Calculated properties

formula; symmetry; case; functional; result
Hf2MnRh; P4/mmm; neutral Rh-on-Mn antisite, 32-atom cell, from the pure elements; PET-OMat-S (machine-learned potential); formation energy E_f -1.07 eV
trigonal NbMo₃SSe₇; P3m1; neutral Mo vacancy (V_Mo) (site 2 of 3), supercell of 36 atoms; r2SCAN+rVV10; DOS near EF (about ±0.4 eV) 0.390 states/eV per atom
tetragonal Zr-Ta-Ir compound ZrTa₂Ir₉; P4/mmm; neutral Ir on the Ta site (Ir_Ta), 24-atom simulation cell, with respect to the elemental phases; MACE-MPA-0 (machine-learned potential); formation energy E_f 3.33 eV
orthorhombic CsRbAuP (cesium rubidium gold phosphide); Ama2; (110)-oriented surface, 12.2 Å thick; DFT-PBEsol; specific surface energy 0.47 J/m²